{"formula": "tetragonal Cs2ZnSe2", "sg": "I4/mmm, no. 139", "xc": "r2SCAN+rVV10", "density [g/cm³]": 3.66, "energy above competing phases [meV/atom]": 152, "cohesive energy [eV/atom]": 2.83}
{"formula": "triclinic LiScHf4Zr15O39", "sg": "P1, no. 1", "xc": "r2SCAN", "net magnetic moment [μB/atom]": 0.00}
{"formula": "triclinic Cu16B15AsSe16S16", "sg": "P1, no. 1", "xc": "r2SCANh", "density [g/cm³]": 5.00}
{"formula": "K2InIO6", "sg": "Fm-3m", "xc": "r2SCAN", "formation energy [eV/atom]": -1.26}
{"formula": "TiNi12In2Ga13", "sg": "F-43m", "case": "(111) surface", "xc": "r2SCAN", "remark": "on the Ni side of (111), next to Ni", "energy of CH4's fragments side by side in r2SCAN [eV]": 1.20}
{"formula": "wurtzite MnO", "xc": "r2SCAN", "calculated least direct gap [eV]": 0.66}
{"formula": "monoclinic La2ZnP4 (101) surface", "sg": "P2_1, no. 4", "xc": "r2SCAN", "surface energy [J/m2]": 0.78}
{"formula": "tetragonal CsLi2BaPt2", "sg": "P4/nmm, no. 129", "xc": "r2SCAN+rVV10", "bulk modulus [GPa]": 28}
{"formula": "PbSn2O6", "sg": "P42/mnm", "xc": "r2SCAN", "density [g/cm³]": 7.83, "energy above competing phases [meV/atom]": 10, "cohesive energy [eV/atom]": 4.45}
{"formula": "orthorhombic CdAl2SiN4", "sg": "Cmc2_1, no. 36", "xc": "HSE06", "net magnetic moment [μB/atom]": 0.00}
{"formula": "monoclinic Ac2ScGaO6", "sg": "P2_1/c, no. 14", "xc": "r2SCAN", "volume [Å³/atom]": 13.1}
{"formula": "orthorhombic RhPdAuIn2 (001) surface", "sg": "Amm2, no. 38", "xc": "the study of adsorption in HSE06+D4 (starting from r2SCAN+rVV10's structures)", "adsorption energy of H by HSE06+D4 [eV]": -0.48}
{"formula": "triclinic Ca11MgGa8Al3Si12AsN36", "sg": "P1, no. 1", "xc": "r2SCAN", "density [g/cm³]": 3.91, "energy above competing phases [meV/atom]": 42, "cohesive energy [eV/atom]": 5.23}
{"formula": "monoclinic Cd3Te2Se", "sg": "Cc, no. 9", "xc": "r2SCAN+rVV10", "electrons' distance to the next band at their edge [eV]": 1.25, "holes' least distance to the next band, among the states near their edge [eV]": 0.00, "hole mass in the lightest direction [mₑ]": 0.43, "hole mass in the heaviest direction [mₑ]": 0.94, "distance from the holes' edge to the other spin's [eV]": 0.00, "holes' distance to the next band at their edge [eV]": 0.02}
{"formula": "orthorhombic LiAgF4", "sg": "Cmc2_1, no. 36", "xc": "HSE06", "calculated least direct gap [eV]": 3.65, "calculated band gap with spin-orbit coupling [eV]": 3.48}
{"formula": "tetragonal Mg4ZnO5", "sg": "I4/m, no. 87", "xc": "r2SCAN", "electronic permittivity by r2SCAN": 3.30}